Calculated properties

compound	case	theory	remark	result
Si dangling bond back-bonded to three C atoms near the interface of SiO2 on the polar (0001) and (000-1) faces of 4H-SiC	0.8 Å into the 4H-SiC from interface 1, the Si face, (0001), of 4H-SiC against SiO2, total charge 0, reaction: Si• + H2O → Si-OH + H	LC-ωPBE	one path at one site in one model; the released atom ends up bonded, not free; not checked against measurements	forward energy barrier 1.33 eV; back-reaction barrier, E_b,rev 2.97 eV; reaction energy -1.64 eV
(110) silicon with a SiO2 overlayer	Si dangling bond (backed by three Si, a centre of the Pb family) near the interface, 0.8 Å into the Si from interface 2, total charge 0, reaction: Si• + H2 → Si-H + H	r2SCAN	one path at one site in one model; the released atom ends up bonded, not free; the same calculation in HSE06 missed its lab check	forward energy barrier 0.98 eV; back-reaction barrier, E_b,rev 0.31 eV; reaction energy 0.67 eV
•N≡Ga3 center near the interface of Si3N4 on GaN(1-100)	1.0 Å into the GaN from interface 2, total charge 0, reaction: N• + H2 → N-H + H	r2SCAN	one path at one site in one model; the start was held apart, and is no minimum; a doubtful saddle; no saddle lies above both ends; more than one step, with one saddle converged; not checked against measurements	forward energy barrier 0.00 eV
oxygen atom at a regular site near the amorphous SiO2/amorphous InGaZnO4 interface	1.6 Å into the amorphous SiO2 from interface 1, total charge +1, reaction: O-H → H on another O, sought towards the channel's middle	r2SCAN	one path at one site in one model; not checked against measurements	forward energy barrier 0.19 eV; back-reaction barrier, E_b,rev 0.56 eV; reaction energy -0.37 eV
SiO2 on Si0.75Ge0.25(110) coherently strained to Si	Si dangling bond (backed by three Si, a centre of the Pb family) near the interface, 0.7 Å into the Si0.75Ge0.25 from interface 2, total charge 0, reaction: Si• + H2 → Si-H + H	HISS	one path at one site in one model; the released atom ends up bonded, not free; the same calculation in HSE06 missed its lab check	forward energy barrier 1.09 eV; back-reaction barrier, E_b,rev 0.56 eV; reaction energy 0.54 eV
near-interface Si dangling bond with three Si neighbours in HfO2/SiO2/Si(001)	0.4 Å into the Si from interface 1, the upper (001) face of Si against SiO2, total charge 0, reaction: Si-H → bare Si + H in a nearby bond	r2SCAN	one path at one site in one model; the same calculation in HSE06 missed its lab check	forward energy barrier 2.42 eV
missing O atom near the interface of amorphous Al2O3 with amorphous InGaZnO4	0.4 Å into the amorphous Al2O3 from interface 2, total charge 0, reaction: the O vacancy + H2 → 2 H on its cations	r2SCAN	one path at one site in one model; the H2 is bound to the site; the start is hardly a minimum; not checked against measurements	forward energy barrier 0.01 eV; reaction energy -0.99 eV